Computed values

Within r²SCAN, Ag<sub>2</sub>Rh<sub>5</sub> (No. 139) (uniaxial strain ∥ [001]: +1%) is found to have a calculated band-gap energy of 0.00 eV. Within r²SCANh, CdIn2S2Se2 (C2) is found to have a calculated band-gap energy of 2.19 eV. As measured, CdIn2S2Se2 (phase not stated) has a band gap of 1.95 eV (298 K). Ru (Pm-3n) was studied in r²SCAN, where its mean density of states in a window of roughly ±0.2 eV centred on E<sub>F</sub> equals 1.285 states/eV per atom. Within r²SCAN, orthorhombic AgCNS (Pnnm) is found to have a longest center-to-vertex distance in the Ag coordination polyhedron of 2.186 angstrom. SrTa<sub>2</sub>O<sub>6</sub> (No. 162) was studied in evGW0@PBEsol, where its calculated direct band gap equals 6.642 eV. Measurements on SrTa2O6 (orthorhombic, Pnma) find a band gap of 4.4 eV. Within MN12-SX, Sr<sub>2</sub>AuSb (No. 225) is found to have a calculated band-gap energy of 1.17 eV. Within PBEsol, NbVS<sub>5</sub> (No. 62) (remark: without LO-TO splitting) is found to have a highest optical phonon frequency at Γ of 531 1/cm. Cs2RbTlF4 (P2/m) was studied in r²SCAN (remark: without LO-TO splitting), where its highest optical phonon frequency at Γ equals 235 1/cm. Within r²SCAN, MgLa2TlN (No. 123) is found to have a mean density of states in a window of roughly ±0.2 eV centred on E<sub>F</sub> of 0.274 states/eV per atom, a G<sub>H</sub> of 45.56 GPa, an aggregate Young's modulus Y (VRH) of 113.1 GPa, an elastic modulus C<sub>11</sub> of 144.1 GPa, an elastic modulus C<sub>12</sub> of 27.85 GPa and an elastic modulus C<sub>13</sub> of 53.87 GPa. Ti<sub>5</sub>Nb (No. 65) was studied in PBEsol, where its lowest optical-branch frequency at the BZ center (negative for an imaginary mode) equals -59.73 1/cm. Ta<sub>2</sub>Pd (No. 140) was studied in optB86b-vdW, where its volume equals 17.3 Å³/atom. CsRbLi<sub>2</sub>Te<sub>2</sub> (No. 99) was studied in PBEsol, where its bulk modulus K equals 18 GPa. ordered Ge<sub>0.2</sub>Si<sub>0.8</sub>C (No. 119) (same cell size and shape as SnSi<sub>4</sub>C<sub>5</sub>) was studied in PBEsol, where its calculated direct band gap equals 1.514 eV. Within r²SCAN, ordered AlAs<sub>0.4</sub>Sb<sub>0.6</sub> (No. 166) is found to have a volume of 21.3 Å³/atom. TiMoCN (No. 164) was studied in r²SCAN-L, where its enthalpy of formation equals -0.79 eV atom⁻¹. L12 FePd3 (Pm-3m) (+4.5% biaxial strain in the (110) plane) was studied in SevenNet-l3i5 (machine-learned potential), where its lowest optical-branch frequency at the BZ center (negative for an imaginary mode) equals 61.72 1/cm.